{"compound": "reaction Mo((CH3)3CN)2(N(CH3)2)2* → Mo((CH3)3CN)2(N(CH3)2)* + N(CH3)2* on Mo(321) precovered with 3.0 N(CH3)2 per nm²", "system": "slab area 1.67 × 10⁻¹⁴ cm² per cell", "method": "harmonic transition-state theory on optB88-vdW//rev-vdW-DF2", "remark": "the same calculation in rev-vdW-DF2 missed its lab check on clean surfaces' barriers; any barrier to entering the layer is left out; may be too fast, as any rise to the separated fragments isn't counted", "log10 of the reaction probability per collision from the gas (300 °C, if the layer doesn't block it)": -15.8}
{"compound": "bare, unpassivated NiSi(010) (space group No. 62, Pnma setting, b shortest)", "system": "surface Ni atom (bonded to 5 Si, and to Ti of the adsorbate; 0.1 Å below the adsorbate-free surface's top heavy atom) beside reacted TiBr4 (split into Br3Ti (on Ni and Si) and Br (on Si)), adsorbed at a surface density of 0.89 × 10¹⁴ per cm²", "method": "PBEsol ΔSCF on r²SCAN+rVV10 geometries", "remark": "its lab check passed, but had no case like this; the thin slab distorts; the surface is metastable, as it has a lower form; its calibration, in a metal, may not carry over; other products may be lower", "core-level Ni 2p3/2 binding energy (from the Fermi level, calibrated to one measured line) [eV]": 853.38}
{"compound": "alpha-Al2O3", "space_group": "R-3c", "system": "Hf on Al's site next to a vacancy of Al, charge -1, spin 1/2, about C1 symmetry, nucleus: Al with 6 O at 1.84 to 1.99 Å, 1.99 Å from the atom with the most spin", "method": "DD-PBE0 on HSE06 geometries", "remark": "the isotropic part lacks core polarization", "isotropic ²⁷Al hyperfine coupling a [MHz]": -12.1, "axial ²⁷Al hyperfine coupling b (A∥ = a + 2b) [MHz]": 1.05}
{"compound": "Al3Os2", "space_group": "I4/mmm", "system": "freestanding NW (wire axis ∥ [100], D = 1.34 nm), 32 atoms per unit cell, composition Al19Os13", "method": "RPBE on rescaled r²SCAN geometries", "remark": "not checked against measurements", "excess energy over the bulk crystal (0 K, surplus atoms referred to Os metal) [eV/atom]": 0.576, "excess energy per nominal surface area (0 K, surplus atoms referred to Os metal) [J/m²]": 2.21}
{"compound": "amorphous In-Ga-O with In:Ga = 1:1", "system": "O atom (of a hydroxyl; neighbours Ga at 1.98 Å (which has 5 O), In at 2.03 Å (4 O); H at 0.990 Å; 0.99 Å from the defect) at interstitial H (charge +1; as a hydroxyl; nearest metals In at 2.4 Å, Ga at 2.4 Å, Ga at 2.5 Å, In at 2.6 Å and In at 3.8 Å), smeared by 1 eV, energy axis anchored to the peak position measured for ZnO", "method": "r²SCAN with half a core hole", "remark": "not checked against measurements; a learned potential made the glass", "peak cross-section of the O K-edge absorption (1st of 4 peaks) [Mb]": 0.46, "peak cross-section of the O K-edge absorption (2nd of 4 peaks) [Mb]": 0.81, "peak cross-section of the O K-edge absorption (3rd of 4 peaks) [Mb]": 1.12, "peak cross-section of the O K-edge absorption (4th of 4 peaks) [Mb]": 1.05}
{"compound": "the gas-phase protolysis Ta(CH3)3(NH2)Cl + NH3 → Ta(CH3)3(NH2)2 + HCl", "method": "PBE0-D3(BJ)//ωB97X-D3(BJ)", "remark": "the same calculation in ωB97M-V missed its lab check on transition metals' reaction enthalpies", "reaction enthalpy at 298 K [kJ/mol]": 90.4}
{"compound": "W", "space_group": "Pm-3n", "system": "Bi migration by the vacancy mechanism, on W's site, paired with a vacancy of W", "method": "optB86b-vdW on r²SCAN geometries", "remark": "not checked against measurements", "migration barrier (along [010]) [eV]": 3.82, "upper bound on the migration barrier (in all three dimensions) [eV]": 3.91, "top of the highest hop in which the guest moves (above the lowest guest-vacancy pair) [eV]": 2.71, "solute-vacancy binding energy (positive if they attract) [eV]": 1.85}
{"compound": "near-interface N vacancy complexed with 2 F atoms at Al2SiO5/GaN(0001)", "system": "d = 1.5 Å into GaN, interface 1: Ga-polar GaN(0001)/Al2SiO5", "method": "DFT-r2SCAN", "remark": "one site in one model; shallow levels aren't counted", "stable charge across the gap of GaN [e]": 1}
{"compound": "zircon-type ZrSiO4", "system": "oxygen divacancy (VO–VO), charge -3, spin 1/2, about C1 symmetry, nucleus: O with 1 Si at 1.62 Å and 2 Zr at 2.11 to 2.28 Å, 2.28 Å from the atom with the most spin", "method": "r²SCAN on HSE06 geometries", "quadrupole coupling eQVzz/h of ¹⁷O [MHz]": -2.94, "net spin on the atom (in its Voronoi cell) [electrons]": 0.041}
{"compound": "gas-phase dissociation PdCl2(cod) → PdCl2 + cod", "system": "cod: 1,5-cyclooctadiene", "method": "PBE0-D3(BJ)//ωB97X-D3(BJ)", "remark": "not checked against measurements", "bond dissociation energy at 0 K [eV]": 2.69}
{"compound": "SiO2 on Si0.75Ge0.25(001) strained to the silicon lattice", "system": "Si dangling bond (backed by two Si and one Ge, a centre of the Pb family) with As in place of the Si near the interface, in the Si0.75Ge0.25, 0.9 Å away from interface 1", "method": "DFT-HSE06", "remark": "one site in one model; not checked against measurements", "passivation reaction energy (negative if exothermic) exchanging atoms with grey As and Si (Fermi level at mid-gap of Si0.75Ge0.25) [eV]": -1.51}
{"compound": "2H-molybdenum disulfide", "system": "Re–C complex (ReMo–CS), 2H polytype, experimental lattice constants, charge state +1", "method": "DFT-r2SCAN", "Bader charge of Mo (mean over 2 atoms 4.0 Å from the defect's centre) [e]": 1.28, "Bader charge of S (mean over 2 atoms 4.1 Å from the defect's centre) [e]": -0.62}
{"compound": "monoclinic hafnium oxide", "system": "Ta–N complex (TaHf–NO), charge -1, spin 1/2, on the O site with 4 Hf at a mean 2.20 Å, about C1 symmetry, nucleus: Hf with 7 O at 2.05 to 2.24 Å, 3.44 Å from the atom with the most spin", "method": "r²SCAN on HSE06 geometries", "remark": "hardly checked against measurements for such a metal; the isotropic part lacks core polarization", "isotropic ¹⁷⁷Hf hyperfine coupling a [MHz]": 19.0, "axial ¹⁷⁷Hf hyperfine coupling b (A∥ = a + 2b) [MHz]": -0.43}
{"compound": "an As vacancy near the interface of HfO2 on Ga-terminated GaAs(001)", "system": "4.7 Å into the GaAs from interface 1, the upper cation-terminated (001) face of GaAs against HfO2, at a site bonded to 4 Ga", "method": "HISS", "remark": "one site in one model; the same calculation in HSE06 missed its lab check", "effective correlation energy U (charge +2) [eV]": -0.20, "effective correlation energy U (charge +1) [eV]": 1.01}
{"compound": "amorphous Ga-Zn-O with Ga:Zn = 2:1", "system": "O atom (bonded to 1 Ga and 3 Zn; 2.74 Å from the defect) at an O vacancy holding two H (charge 0; as two H on metals; the missing O was bonded to 2 Ga and 2 Zn; nearest metals Ga at 2.2 Å, Ga at 2.4 Å, Zn at 2.5 Å, Zn at 2.6 Å and Ga at 3.6 Å)", "method": "HSE06 on r²SCAN geometries", "remark": "such values missed their lab check; a learned potential made the glass", "quadrupole coupling C_Q of ¹⁷O [MHz]": -2.25}
{"compound": "β-Si3N4(0001) with 6.0 NH2 and 6.0 NH per nm², then modified (added HF: 1.3 per nm²)", "system": "recoil ejection of HF from the surface, kick along the outward normal to the group HF as a whole, which has no covalent bonds to the surface and whose F lies 0.94 Å below the highest atom, 1.50 nm² cell at 0 K, one trajectory after a recoil of 1.511 eV", "method": "r²SCAN molecular dynamics", "remark": "may be off, as the trajectory didn't conserve energy well", "gain in potential energy (at 139.16 fs) [eV]": 0.95, "gain in potential energy (at 165.68 fs) [eV]": 0.90}
{"compound": "bare (111)-oriented copper surface", "system": "C atom (bonded to 3 C and As) of intact adsorbed AsH2(tBu), adsorbed at a surface density of 1.14 × 10¹⁴ per cm²", "method": "r²SCAN ΔSCF on r²SCAN+rVV10 geometries", "remark": "its lab check passed, but had no case like this; the hole is probably overscreened in this small cell", "core-level C 1s binding energy (from the Fermi level, calibrated to one measured line) [eV]": 285.14}
{"compound": "the reaction MoF5* → MoF4* + F* on Si-terminated tetragonal MoSi2(112) precovered with 19.4 Mo per nm²", "system": "1.24 nm² cell", "method": "r²SCAN+rVV10//rev-vdW-DF2", "remark": "the same calculation in rev-vdW-DF2 missed its lab check on clean surfaces' barriers; the surface itself rearranges; the barrier may be far too high, as the top wasn't joined to the reactant; no saddle, as the path falls straight to the products; further bonds break past the saddle", "energy of the proposed path's top relative to the gas-phase reactant [eV]": -6.28}
{"compound": "hydrogen interstitial (H_i) in a-In-Ga-Mg-O with In:Ga:Mg = 1:1:1", "system": "number of atoms: 154, sample index: 5", "method": "r²SCAN + transition-state theory", "remark": "a learned potential made the glass; not checked against measurements", "ratio of the proton's diffusivity to the deuteron's (at 100 °C)": 1.5, "ratio of the proton's diffusivity to the deuteron's (at 200 °C)": 1.4, "ratio of the proton's diffusivity to the deuteron's (at 300 °C)": 1.3, "ratio of the proton's diffusivity to the deuteron's (at 400 °C)": 1.3}
{"compound": "isolated Zn adatom on Cl-terminated Si(100)-(2×1) (one Cl per dimer atom)", "method": "transition-state theory on PBEsol with r²SCAN+rVV10's prefactor", "remark": "the same calculation in r2SCAN+rVV10 missed its lab check on barriers; it may desorb before it hops", "rate per path of hopping in the easiest direction (25 °C) [s⁻¹]": 41, "rate per path of hopping in the easiest direction (100 °C) [s⁻¹]": 6300, "rate per path of hopping in the easiest direction (250 °C) [s⁻¹]": 2e+06, "rate per path of hopping in the easiest direction (400 °C) [s⁻¹]": 4.7e+07}
{"compound": "perovskite-phase SrZrO3 with Ga occupying 1 of the Zr sites and F occupying 1 of the O sites in 8 formula units", "system": "stress-free P1 cell, most stable ordering found, pseudocubic frame with a ≤ b ≤ c, single-domain state at 0 K, strain held fixed", "method": "DFT (LDA)", "remark": "the same calculation in r2SCAN+rVV10 missed its lab check; the cell is polar, so this may be a frozen ferroelectric's response", "lowest principal static permittivity": 25.7, "middle principal static permittivity": 28.0, "highest principal static permittivity": 36.8}
{"compound": "pristine CoSi2(111) terminated by a complete Si–Co–Si triple layer", "system": "Si atom (bonded to 3 H, and to Co and Si of the surface) of intact adsorbed SiH3, adsorbed at a surface density of 0.91 × 10¹⁴ per cm²", "method": "r²SCAN ΔSCF on r²SCAN+rVV10 geometries", "remark": "its lab check passed, but had no case like this", "core-level Si 2p3/2 binding energy (from the Fermi level, calibrated to one measured line) [eV]": 99.90, "core-level Si 2p3/2 binding-energy shift (relative to the substrate's own line) [eV]": 0.52, "initial-state part of the Si 2p3/2 shift (relative to the substrate's own line) [eV]": 0.07, "final-state (screening) part of the Si 2p3/2 shift (relative to the substrate's own line) [eV]": 0.45}
{"compound": "Zn vacancy with added 2 H near the interface of amorphous Al2O3 on ZnO(11-20)", "system": "in the ZnO, 2.3 Å away from interface 1", "method": "DFT-HSE06", "remark": "one site in one model; not checked against measurements", "binding energy (positive if bound) relative to 2 free H atoms (charge +1 before and after) [eV]": 9.30, "binding energy (positive if bound) relative to 2 free H atoms (charge 0 before and after) [eV]": 10.56, "binding energy (positive if bound) relative to 2 free H atoms (Fermi level at mid-gap of ZnO) [eV]": 10.11, "binding energy (positive if bound) relative to 2 free H atoms (Fermi level at the CBM of ZnO) [eV]": 7.68}
{"compound": "c-indium oxide", "system": "substitutional Be on the In site (BeIn), host In site symmetry: C2, defect charge: +3, relaxed Be position: off-site", "method": "r²SCAN + T-matrix", "remark": "not checked against measurements; the defect's scattering is probably a little low; a charged defect's resonance can depend on the cell's size", "lowest resonant phonon-scattering frequency (sharp or broad, from the scattering phase shifts) [THz]": 2.3}
{"compound": "Co diffusion along the Σ7 (21-30)[0001] symmetric tilt grain boundary in hcp Ru", "method": "DFT-PBEsol", "remark": "the same calculation in r2SCAN missed its lab check", "migration barrier of the pair of substitutional Co and a vacancy on Ru sites (along [0001]) [eV]": 1.96, "migration barrier of the pair of substitutional Co and a vacancy on Ru sites (along [4-510]) [eV]": 3.10}
{"compound": "Ge(100)-(2×1) surface made up of H–Ge–Ge–SH dimers with all SH groups on one side of the row", "system": "band of the rock of CH3 bonded to Si (the highest in wavenumber of 3 such; 3 modes per cell) at the reacting site after the step S-H* + SiMe3(NMe2) → S-SiMe3* + HNMe2, computational cell 1.3 nm² in area", "method": "DFT-PBEsol", "remark": "the product may have lower forms", "harmonic wavenumber (intensity-weighted mean) [cm-1]": 823}
{"compound": "CH2CO on Al/Ru-terminated RuAl(110)", "method": "rev-vdW-DF2", "remark": "this method missed its lab check; some starts fell apart, so it may be short-lived", "adsorption energy (negative if bound) [eV]": -2.13, "formation energy (against CH4(g), H2O(g) and H2(g)) [eV]": 1.73}
{"compound": "amorphous SiO2 with 4.1 OH per nm²", "system": "band of the Hf-N stretch of N bonded to two C and Hf (mixed with the N-C stretch of CH3 bonded to N; the lower in wavenumber of 2 such; one mode per cell) at the reacting site before the step O-H* + (O)2Hf(NEtMe)2* → (O)3Hf(NEtMe)* + HNEtMe (earlier: Hf(NEtMe)4 binds at O-H and loses NEtMe as HNEtMe, then the grafted group loses NEtMe as HNEtMe to another O-H), 1.5 nm² cell", "method": "rev-vdW-DF2", "remark": "not checked against measurements; one small patch, and a learned potential made the glass", "infrared intensity (per cell, field normal to the surface) [km/mol]": 12}
{"compound": "MgO", "space_group": "Fm-3m", "system": "B on Mg's site next to interstitial H, charge +1, spin 1/2, about Cs symmetry, nucleus: Mg with 6 O at 2.03 to 2.12 Å and 1 B at 2.52 Å, 2.52 Å from the atom with the most spin, mean of 2 alike", "method": "PBEsol on HSE06 geometries", "remark": "this charge is never the stable one; the isotropic part lacks core polarization", "isotropic ²⁵Mg hyperfine coupling a [MHz]": -2.70, "axial ²⁵Mg hyperfine coupling b (A∥ = a + 2b) [MHz]": -0.15}
{"compound": "protonolysis reaction Al(C2H5)(CH3O)2(g) + CH3OH(g) → Al(CH3O)3(g) + C2H6(g)", "method": "ωB97M-V//ωB97X-D3(BJ)", "Eckart tunneling factor at the highest transition state (100 °C)": 1, "Eckart tunneling factor at the highest transition state (200 °C)": 1, "Eckart tunneling factor at the highest transition state (300 °C)": 1, "Eckart tunneling factor at the highest transition state (400 °C)": 1}
{"compound": "hexagonal gallium nitride", "system": "F–Zn complex (F(i)–Zn(Ga)), charge -1, spin 1/2, about Cs symmetry, nucleus: Ga with 4 N at 1.94 to 1.95 Å, 4.14 Å from the atom with the most spin, mean of 2 alike", "method": "DD-PBE0 on HSE06 geometries", "remark": "the isotropic part lacks core polarization", "isotropic ⁶⁹Ga hyperfine coupling a [MHz]": -3.02, "axial ⁶⁹Ga hyperfine coupling b (A∥ = a + 2b) [MHz]": 1.69}
{"compound": "polar orthorhombic (Pca21) ZrO2 with Ca on 6.25% of the cation sites and W on 6.25% of the cation sites", "system": "fully relaxed, one Zr28Ca2W2O64 SQS, uniform shift-across (SA) switching path through Pbcm, O passing through the cation planes", "method": "r²SCAN+rVV10", "remark": "this method missed its lab check; real films switch at far lower fields", "intrinsic coercive field from the path's steepest slope (forward) [MV/cm]": 13.9, "intrinsic coercive field from the path's steepest slope (backward) [MV/cm]": 13.8}